Simulation summary

When Cr4InGeC2 (P-6m2) is calculated with r2SCAN, the lattice constant a is 2.939 Å and the lattice constant c is 12.46 Å.
We ran r2SCAN on Al on the Bi site in Bi2SrO6 (P-31m, trigonal) (1/6 substitution) and found that its lattice constant a is 5.486 Å, its lattice constant c is 5.356 Å, its mean distance from the doped site to its 6 nearest neighbours is 1.894 Å and its change in volume per atom is -3.722 %.